Simulation summary

NbPd8 (space group No. 139), (100) facet, 4.1 Å thick film | DFT-PBEsol | E_surf: 2.14 J/m2
HfNiAl5 (space group No. 123), Ti substitutional on Hf, 1-in-4 replacement | r2SCAN+rVV10 | electronic density of states near the Fermi level (within about 0.4 eV): 0.372 states/eV per atom
As2SeSBr2 (space group No. 6) | DD-r2SCANH | theoretical energy band gap: 1.87 eV
Pt7Cu (space group No. 225), Fe substitutional on Pt (next to 12 Pt), 1-in-28 replacement | DFT-r2SCAN (remark: doubtful) | total spin magnetic moment of the cell: 4.84 μB
WMo2O6 (space group No. 136) | DFT-PBEsol | incompressibility: 293 GPa
Hf5IrGa2 (space group No. 69), Zr substitutional on Hf (6-fold site), 1-in-20 replacement | DFT-r2SCAN | substitutional energy: -0.10 eV
TaMoS4 (space group No. 187), neutral Mo vacancy defect, 24-atom supercell, elemental reference states | SCAN (remark: doubtful: it includes the strain energy of another functional's geometry) | E_form: 6.88 eV
Ag4Cd2Sn2Te7Se (space group Cm), far pair | revPBE0 (remark: doubtful: the step to a band edge, which was taken from another method's bands, may not hold here) | theoretical largest E_g near the Fermi energy: 1.252 eV | theoretical ε(lowest unoccupied) − ε(highest occupied): 1.252 eV
Pt5Pd4 (space group No. 71), (010) facet, 16.5 Å thick film | DFT-r2SCAN | mean NN distance: 2.713 Å | distance between the top and bottom atomic planes of the slab: 15.36 Å | smallest interatomic separation: 2.668 Å
calcite-type FeBO3 (space group No. 167) | PBEsol+DMFT | largest screened d-shell local moment in the paramagnetic phase: 4.717 μB | largest instantaneous d-electron local moment: 4.743 μB
KAg2VO4 (space group No. 121), (100) facet, 5.8 Å thick film | r2SCAN+D3(BJ)-ATM | CBM depth below vacuum: 4.05 eV
Ti2MnIr2CuGa2 (space group P-4m2), neutral Ti-on-Cu antisite, 32-atom cell | DFT-PBEsol | electronic density of states near the Fermi level (within about 0.4 eV): 0.507 states/eV per atom | spin polarization near the Fermi level: 8.03 % | total spin magnetic moment of the cell: 1.324 μB | maximum site-projected spin moment: 0.770 μB
CoPtNiSi3 (space group R3m), (11-20) surface, 7.4 Å film | DFT-HSE06 (remark: doubtful: the cells may differ in a second way, such as a distortion that only some of them made, so their differences needn't come from the stated change) | electron work function: 4.91 eV
Ti4AuN3 (space group P63/mmc), Cl substituting for N (site 1 of 2), 4.17% Cl | DFT-r2SCAN | a-axis lattice constant: 3.021 Å | c-axis lattice parameter: 23.46 Å | mean distance between the dopant and its 6 nearest neighbours: 2.389 Å | relative change in volume per atom: 1.772 %
Y6MoO12 (space group No. 148) | DFT-PBEsol | direction-averaged optical dielectric constant: 4.917 | mean long-wavelength refractive index: 2.217
TaTiSi (space group No. 127) | BEEF-vdW | electronic density of states near the Fermi level (within about 0.4 eV): 0.634 states/eV per atom